First-principles data

compound; space group; method; result
PtAg3; Pm-3m; DFT-HSE06; mean Fermi velocity ⟨v_F⟩ 10.44 10⁵ m/s
AgTlSnF6; P312; DFT-PBEsol; atomic volume 19 A^3/atom